First-principles data

Ag3BiCd2O6 (C2/m), one silver and one cadmium atom with their lattice sites swapped, charge: 0 / DFT-r2SCAN / antisite pair formation energy (nearby sites) 1.58 eV
CoIr7 (Fm-3m), Co and Ir on each other's sites, charge: 0 / DFT-r2SCAN / antisite pair formation energy (nearby sites) 0.28 eV
Zn2SiO4 (I-42d), Si and Zn on each other's sites, charge: 0 / DFT-r2SCAN / antisite pair formation energy (nearby sites) 3.46 eV
BaIn4Ir (Pmma), one indium and one iridium atom with their lattice sites swapped, charge: 0 / DFT-r2SCAN / antisite pair formation energy (nearby sites) 2.10 eV